Crystal  Space group  System  measured  Theory  Remark  Result
Sr4AlTi2NbO12  I4/mmm  -  -  r²SCAN+rVV10  -  bulk modulus K 189 GPa
Ba7PbAs16S32  P1  -  -  HSEsol  -  calculated band gap 2.61 eV
V2AlN  P63/mmc  no spin  -  r²SCAN+rVV10  -  calculated band gap 0.00 eV
Hf2Al  I4/mcm  -  -  r²SCAN+rVV10  -  cell volume per atom 20.1 Å^3/atom
Ta2 W5  R$\bar{3}$m  -  -  DFT (r2SCAN)  -  electrical resistivity of a square nanowire 8 nm wide at 300 K (r2SCAN) 16.3 μΩ·cm
cubic calcium zirconium oxide  -  no spin  CaZrO3 (Pnma): formation enthalpy = -1766.9 kJ/mol (298 K)  DFT (r2SCAN)  -  enthalpy of formation -3.40 eV atom⁻¹
Al1 Hf1 Mo1  Cmcm  -  -  DFT (r2SCAN)  -  bulk modulus K 160 GPa
Nb2 Re1 Ta3  Cmmm  -  -  DFT (r2SCAN)  -  enthalpy of formation -0.18 eV atom⁻¹
Zr5MnSb2  I4/mcm  -  -  DFT (r2SCAN)  -  enthalpy of formation -0.60 eV atom⁻¹
Re1 Ti1 W2 (112) surface  Immm  -  -  DFT (r2SCAN)  -  work function Φ 4.77 eV
Ba3 Ge1 O4  Pmn2$_{1}$  -  -  hybrid DFT (HSE06)  -  calculated band gap 3.54 eV
As3 Rh4 Si1 (001) surface  Pm  -  -  the study of adsorption in HSE06 (starting from r²SCAN's structures)  on one of two sides that nearly tie  H adsorption energy (HSE06) -0.286 eV; HSE06 adsorption energy of H relative to that of CO 0.68 eV
Au1 Gd1 In1 (11$\bar{2}$1) surface  P$\bar{6}$2m  -  -  DFT (r2SCAN)  -  E$_{surf}$ 1.05 J/m^2
Zr2TiAl3  P63/mmc  -  -  DFT (r2SCAN)  -  enthalpy of formation -0.48 eV atom⁻¹
ordered Mg$_{0.5}$Hg$_{0.375}$Cd$_{0.125}$SiP$_{2}$  I$\bar{4}$  -  -  r²SCANh  -  enthalpy of formation -0.36 eV atom⁻¹
Mn2 O8 Ti3  P4$_{3}$32  -  -  hybrid DFT (HSE06)  -  calculated band gap 3.67 eV
Bi1 Mo1 O4  Pna2$_{1}$  -  -  DFT (r2SCAN)  the magnetic order is undecided  net magnetic moment μ 0.15 μ_B/atom
Mo3 N2  R$\bar{3}$m  -  -  derived from r²SCAN, and from the RPA on the lowest face (on RPBE's orbitals, with r²SCAN's relaxation)  -  K$_{Ic}$ (Griffith, RPA) 1.536 MPa √m
DyCoSn  Pnma  -  -  DFT-PBEsol  -  enthalpy of formation -0.54 eV atom⁻¹
SbP3O9  Cc  -  -  hybrid DFT (HSE06)  -  net magnetic moment μ 0.00 μ_B/atom
ordered Mg$_{0.5}$Zn$_{0.5}$Te$_{0.5}$Se$_{0.5}$ (11$\bar{2}$0) surface  R3m  -  -  RPBE  relaxed again to a volume 11% larger than its try's  adsorption energy of atomic hydrogen at the GGA-RPBE level 1.56 eV
Sr3Ga2O6  P21  -  -  hybrid DFT (HSE06)  -  calculated band gap 4.71 eV
Nb3 O24 Sc11 (12$\bar{1}$) surface  P1  -  -  HSE06, as a correction to r²SCAN+rVV10  a learned potential puts a cut that couldn't be used 0.21 J/m² lower  ionisation energy calculated with HSE06 7.74 eV; E$_{vac}$ − E$_{C}$ (HSE06) 2.94 eV
Ag2 Ge1 In2 S6  Cc  -  band gap = 1.96 eV (monoclinic)  hybrid DFT (HSE06)  -  calculated band gap 2.07 eV